DFT results

trigonal SrZn2P2(0001) covered by rhombohedral AlF3(01-12) / r2SCAN+rVV10 / W_sep: 0.30 J m-2 / shortest interfacial contact distance: 2.11 angstrom / dipole potential step across the interface: -0.53 eV